First-principles data

Formula, Symmetry, Case, expt., Theory, Remark, Result
W4Si3C, Fmm2, -, -, r2SCAN, -, density of states within about 0.4 eV of the Fermi energy 0.327 states/eV per atom; maximum phonon frequency at Γ (simulation cell) 496.1 1/cm; enthalpy of mixing ΔH_mix from the P-6m2 end members WC and WSi 276.3 meV/atom
CaCu2As2, P-3m1, on the lattice of CaMn2As2, -, HSE06, -, theoretical band gap 0.0 eV
Rb2ThBr2I4, "C2/m, monoclinic", at the lattice parameters of Cs2ThBr2I4, -, PBEsol, -, average high-frequency dielectric constant 3.561; mean long-wavelength refractive index 1.887
K2Ca2BiAs (potassium calcium bismuth arsenide), "P4mm, tetragonal", "(001)-plane biaxial strain: +1.5%, cell clamped out of plane", -, r2SCAN, -, lowest optical phonon frequency at Γ (imaginary shown as negative) 39.12 1/cm; average high-frequency dielectric constant 5.777; mean long-wavelength refractive index 2.404
Na3BiSe4, Cmmm, -, -, PBEsol, -, mass per unit volume 4.925 g/cm³; avg. NN distance rNN 2.914 Å; cell parameter a 9.518 Å; length of lattice vector b 11.84 Å; unit-cell parameter c 3.554 Å; average Na-site bond length (first coordination sphere) 3.008 Å
Hf3S4Te2, C2/m, -2% biaxial strain in the (100) plane, -, r2SCAN+D3(BJ), -, lowest optical phonon frequency at Γ (imaginary shown as negative) 13.37 1/cm
MgHg3ZnTe5 (magnesium mercury zinc telluride), "R3m, rhombohedral", at 6 GPa, -, PBEsol, -, average volume per atom 29 Å^3/atom
CrMoSi4C6, P3m1, -, -, PBEsol+DMFT, -, theoretical band gap 0.0 eV
ordered Sn0.5Ge2.5C, "Cmm2, orthorhombic", -, -, r2SCAN, -, lowest optical phonon frequency at Γ (imaginary shown as negative) 87.76 1/cm
ordered AgTe0.5S1.5, "Cc, monoclinic", -, -, mBEEF, -, theoretical band gap 1.2 eV
GaGeSb, "P-3m1, trigonal", -, -, SevenNet-l3i5 (machine-learned potential), -, elastic stiffness constant C44 16.36 GPa; Poisson's ratio from the Hill-averaged bulk and shear moduli 0.328; empirically predicted hardness HV 2.432 GPa; aggregate compressional wave velocity VP 3.432 km/s; polycrystalline transverse sound velocity 1.738 km/s; Debye temperature from elastic constants 192.4 K
cubic YOH, "F-43m, cubic", -, -, PBEsol, -, average high-frequency dielectric constant 4.901; mean long-wavelength refractive index 2.214; extraordinary minus ordinary refractive index 0.000
montroydite (HgO), -, -, band gap = 1.9 eV (montroydite), r2SCAN+D3(BJ), doubtful: two programs disagree under rVV10, theoretical band gap 1.6 eV
intermetallic TiTa3, "C2/m, monoclinic", -, -, PBEsol+DMFT, -, long-time d-shell moment in the paramagnet (maximum over sites) 0.207 μ_B; maximum instantaneous local moment of a d shell 1.620 μ_B; m*/m_band 1.060
9R-BaSiO3, -, -4.5% strain applied along the [1-100] axis, -, HSE06, -, theoretical minimum direct band gap 5.807 eV
MoSi2C3, P3m1, -, -, vdW-DF, -, heat of formation 0.0 eV atom⁻¹
RhNiMg2, P4/mmm, -, -, r2SCAN+rVV10, -, theoretical band gap 0.0 eV
intermetallic VWTaRu, "F-43m, cubic", -, -, r2SCAN, -, heat of formation -0.1 eV atom⁻¹
Be2Zn3CdSe2Te4, C2, "+2% uniaxial strain along [100], other dimensions held", -, PBEsol0, -, theoretical band gap 2.6 eV
HgPSeS2, "C2/m, monoclinic", -, -, r2SCAN+D3(BJ), -, hole eff. mass (directional harmonic avg.) 0.763 m₀
LaHS2, "P2_1/m, monoclinic", -2% strain applied along the [100] axis, -, r2SCAN, without LO-TO splitting, highest phonon wavenumber at q = 0 (without LO–TO splitting) 2677 1/cm
NaCa2SbO, "P4/mmm, tetragonal", -, -, SOGGA, -, heat of formation -1.6 eV atom⁻¹
intermetallic Cr7Ir, "I4/mmm, tetragonal", -, -, WC, "doubtful: the run may have ended in a false, metastable or unconverged electronic or spin state", magnetization M 0.0 μB/atom
TiNi6Cd, P4/mmm, -, -, r2SCAN+rVV10, -, density of states within about 0.2 eV of the Fermi energy 0.679 states/eV per atom; spin polarisation of the electronic states near the Fermi level -75.87 %; highest spin moment of any atom 0.355 μ_B